Within DFT-r2SCAN, the Co 2p core level of CoNi3Si8 (Pm-3m) (reference: CoTe2, in space group 164) is found to have a binding energy from the Fermi level of 779.34 eV, a binding energy shift of 1.28 eV, an initial state part of the shift of 1.17 eV and a screening part of the shift of 0.12 eV.
The Nb 3d5/2 core level of NbReSi (P-62m) was studied in DFT-HSE06, where its binding energy from the Fermi level equals 202.52 eV.
The 2p core orbital of chromium in chromium boride (CrB4) (Immm, no. 71) (reference: chromium, in space group 229) was studied in DFT-r2SCAN, where its binding energy from the Fermi level equals 574.15 eV, its binding energy shift equals -0.11 eV, its initial state part of the shift equals -0.31 eV and its screening part of the shift equals 0.20 eV.
Within DFT-HSE06, the 4f7/2 core orbital of gold in Nb3Au2 intermetallic (I4/mmm, no. 139) is found to have a binding energy from the Fermi level of 83.54 eV.
Within DFT-r2SCAN, the Ge 3d core level of YGe3 (Cmcm) (reference: germanium, in space group 227) is found to have a binding energy from the Fermi level of 28.71 eV, a binding energy shift of -0.65 eV, an initial state part of the shift of -0.34 eV and a screening part of the shift of -0.32 eV.
The 4f7/2 core orbital of tantalum in WC-type TaN was studied in DFT-HSE06 (remark: The crystal has few states at the Fermi level, so the lifted electron may raise that level in the supercell, and the energy with it. In r2SCAN such crystals' lines lay up to 0.8 eV above those with the electron taken out), where its binding energy from the Fermi level equals 23.53 eV.
The 1s core orbital of carbon in hafnium tantalum carbide (HfTa5C5) (C2/m, no. 12) (reference: graphite, in space group 194) was studied in DFT-r2SCAN, where its binding energy from the Fermi level equals 282.63 eV, its binding energy shift equals -1.77 eV, its initial state part of the shift equals -0.58 eV and its screening part of the shift equals -1.19 eV.
The 1s core orbital of carbon in Y2C electride was studied in DFT-HSE06, where its binding energy from the Fermi level equals 280.91 eV.
Within DFT-r2SCAN, the 4f core orbital of iridium in pyrochlore Ca2Ir2O7 (reference: iridium, in space group 225) is found to have a binding energy from the Fermi level of 61.60 eV, a binding energy shift of 0.80 eV, an initial state part of the shift of 1.02 eV and a screening part of the shift of -0.21 eV.
The 2p core orbital of cobalt in mu-Nb7Co6 (reference: CoTe2, in space group 164) was studied in DFT-r2SCAN, where its binding energy from the Fermi level equals 778.31 eV, its binding energy shift equals 0.25 eV, its initial state part of the shift equals 0.69 eV and its screening part of the shift equals -0.44 eV.
Within DFT-r2SCAN, the 1s core orbital of nitrogen in Ti8CN7 (Fm-3m, no. 225) (reference: TiN, in space group 225) is found to have a binding energy from the Fermi level of 397.07 eV, a binding energy shift of -0.10 eV, an initial state part of the shift of -0.08 eV and a screening part of the shift of -0.03 eV.
The 3d5/2 core orbital of strontium in antiperovskite Sr3SnO (Pm-3m, no. 221) was studied in DFT-HSE06 (remark: The crystal has few states at the Fermi level, so the lifted electron may raise that level in the supercell, and the energy with it. In r2SCAN such crystals' lines lay up to 0.8 eV above those with the electron taken out), where its binding energy from the Fermi level equals 132.88 eV.
Within DFT-HSE06, the 3d5/2 core orbital of germanium in FeB-type ZrGe is found to have a binding energy from the Fermi level of 28.93 eV.
The Se 3d core level of Bi8Se9 (R-3m) (reference: 2H-NbSe2, in space group 194) was studied in DFT-r2SCAN, where its binding energy from the Fermi level equals 54.11 eV, its binding energy shift equals 1.01 eV, its initial state part of the shift equals 0.90 eV and its screening part of the shift equals 0.11 eV.
Within DFT-r2SCAN, the 4f core orbital of hafnium in Hf6CO (P-31c, no. 163) (reference: hafnium, in space group 194) is found to have a binding energy from the Fermi level of 14.13 eV, a binding energy shift of -0.07 eV, an initial state part of the shift of -0.22 eV and a screening part of the shift of 0.15 eV.
Within DFT-r2SCAN, the Sb 3d core level of In2SbAs (P-4m2) (reference: antimony, in space group 166) is found to have a binding energy from the Fermi level of 527.28 eV, a binding energy shift of -0.92 eV, an initial state part of the shift of -1.11 eV and a screening part of the shift of 0.19 eV.